Calculated properties

monoclinic ScIrO4 [No. 14], Mg interstitial (Mg_i) | DFT-r2SCAN | change in cell volume induced by one extra magnesium atom 8.9 Å3 | change in total magnetic moment of the cell on adding one Mg atom 1.93 μB
orthorhombic MnCuAs [No. 62], Mg interstitial (Mg_i) | DFT-r2SCAN | change in cell volume induced by one extra magnesium atom 23.3 Å3 | change in total magnetic moment of the cell on adding one Mg atom 1.79 μB
monoclinic Gd2Si2O7 [No. 14], Mg interstitial (Mg_i) | DFT-r2SCAN | change in cell volume induced by one extra magnesium atom 26.2 Å3 | change in total magnetic moment of the cell on adding one Mg atom 0.08 μB
monoclinic Sc5S7 [No. 12], Mg interstitial (Mg_i) | DFT-PBEsol | change in cell volume induced by one extra magnesium atom 13.2 Å3 | change in total magnetic moment of the cell on adding one Mg atom 0.00 μB
Ba2Ru7O18 [P-1], interstitial Mg | DFT-r2SCAN | change in cell volume induced by one extra magnesium atom 8.2 Å3 | change in total magnetic moment of the cell on adding one Mg atom 0.00 μB